Compound  Symmetry  Case  Method  Remark  Electron work function [eV]
Ni7In3  #12  (010)-oriented surface, slab thickness = 5.7 Å  BLYP  -  3.98
InAuZrTe3  #63  (010)-oriented surface, slab thickness = 22.4 Å  SG4  -  3.92
YHf2Rh3  #123  (101)-oriented surface, slab thickness = 9.2 Å  HISS  -  3.42
PtNiZn3  C2/c  (001) surface, 8.6 Å film  hybrid DFT (HSE06)  -  4.75
SrCa2Ir  #63  (001)-oriented surface, slab thickness = 13.8 Å  hybrid DFT (HSE06)  -  2.76
MoNiSi  Pnma  (100) surface, 8.9 Å film  DFT (r2SCAN)  -  4.83
HfTi2Te6  -  neutral Hf-on-Ti antisite in a sheet, 36-atom cell  DFT (PBEsol)  doubtful  4.92
Ta2VMo3  #123  (101)-oriented surface, slab thickness = 11.9 Å  r²SCAN+SOC  -  3.76
La3NTeSe  P21/m  (110) surface, 7.6 Å film  hybrid DFT (HSE06)  -  2.46
Zr2Co3Al  #194  (10-10)-oriented surface, slab thickness = 4.4 Å  DFT (PBEsol)  -  3.69
ZrTiGeSi3  C2  (100) surface, 8.7 Å film  DFT (LDA)  -  4.31
Sc6IrSb2  #189  (10-10)-oriented surface, slab thickness = 13.2 Å  HSE12  -  3.12
U2RhC2  #139  (001)-oriented surface, slab thickness = 6.2 Å  mBEEF  doubtful  3.19
Sr2MgSn  #225  (110)-oriented surface, slab thickness = 11.3 Å  r²SCAN+D3(BJ)-ATM  -  2.82
BaSrPd2P2  #164  (11-20)-oriented surface, slab thickness = 6.2 Å  DFT (r2SCAN)  -  3.00
MnPtCuAl  #216  (110)-oriented surface, slab thickness = 10.6 Å  mBEEF  -  4.74
TiIrAu  -  (100) slab, thickness t ≈ 13 Å (ordered-cell indices), Ag substitution at the outermost Au sites  DFT (PBEsol)  -  4.68
WSnS4  #8  2D slab, 4 monolayers  r²SCAN+rVV10  doubtful: the result may have an error that comes from the set-up or the analysis  6.03
AgAuPdSn  #216  (110)-oriented surface, slab thickness = 4.6 Å  DFT (PBEsol)  -  4.51
CrPtNi3  #12  (100)-oriented surface, slab thickness = 6.3 Å  DFT (PBEsol)  -  4.58
CuZn2Al  #59  (100)-oriented surface, slab thickness = 6.4 Å  DFT (LDA)  -  4.42
W2ReS4Se2  #8  2D slab, thickness 1 layer  HSE06+D3(BJ)  doubtful  4.13
AgAl6  I4/mmm  (001) surface, 13.7 Å film  DFT (LDA)  -  4.25
TiV2Se6  -  neutral Ti-on-V antisite in a sheet, 27-atom cell  DFT (PBEsol)  -  5.18
FeAl5  #51  (001)-oriented surface, slab thickness = 20.8 Å  DFT (LDA)  -  4.38
Au4Ag3Sn2  #12  (110)-oriented surface, slab thickness = 7.7 Å  DFT (PBEsol)  -  4.61
BaGa2Ge2  #164  (10-11)-oriented surface, slab thickness = 10.0 Å  DFT (LDA)  doubtful  3.40
Ni4Al  -  (001) slab, ≈7 Å thick, Al → Ga substitution at the outermost Al sites  DFT (PBEsol)  -  4.91
Ba2In3Bi2  -  (100) slab, thickness t ≈ 12 Å (ordered-cell indices), Sb substitution at the outermost Bi sites  hybrid DFT (HSE06)  doubtful: this k-mesh is coarse for a metal  3.36
TaAu4  #139  (110)-oriented surface, slab thickness = 6.2 Å  DFT (r2SCAN)  -  4.78
Ca3CuIn3Si2  #189  (10-10)-oriented surface, slab thickness = 18.7 Å  DFT (PBEsol)  -  3.15
SrZn2  -  (10-11) film, about 14 Å thick, with Eu for the outermost Sr  DFT (PBEsol)  -  2.86